First-principles data

DFT (r2SCAN) predicts that Y2Cu2Al3 (space group C2/m) has an elastic constant (C11) of 145 GPa, an elastic constant (C12) of 69.2 GPa, an elastic constant (C13) of 41.5 GPa, an elastic constant (C22) of 153 GPa, an elastic constant (C23) of 73.6 GPa and an elastic constant (C33) of 156 GPa.